Calculated properties

formula; space group; case; experimental value; functional; calculated E_g [eV]
trigonal Mo3VSe3Te5; P3m1, No. 156; -; -; DFT-HSE06; 0.00
BaNiBr6; R-3m; -; -; DFT-r2SCAN; 0.00
K4BeAsP; R3m; -; -; r²SCANh; 1.83
trigonal Hf5SSe4Te5; P3m1, No. 156; -; -; DFT-HSE06; 0.00
α-cristobalite germanium(IV) oxide; -; -; GeO2 (amorphous): optical gap 5.6 eV (absorption edge, fused glass); GW (G₀W₀@HSE06); 7.20
rhombohedral elemental antimony; -; strained +1.5% in shear between [11-20] and [0001]; unstrained Sb (amorphous): band gap 0.1 eV; rev-vdW-DF2; 0.00
orthorhombic HfSi6C7; Imm2, No. 44; -; -; GW (G₀W₀@PBEsol); 1.48
monoclinic MgCdZn4S6; Cm, No. 8; -; -; MVS; 3.26
tetragonal CdSn3O4; P4mm, No. 99; -; -; rev-vdW-DF2; 0.45
fergusonite lutetium orthotantalate; C2/c, No. 15; (001) biaxial strain, ε = +0.5%; -; SCAN; 4.55
orthorhombic Ni2Cu2Sn3; Amm2, No. 38; -; -; DFT-HSE06; 0.00
tetragonal MoAu4; I4/m, No. 87; -; -; vdW-DF2; 0.00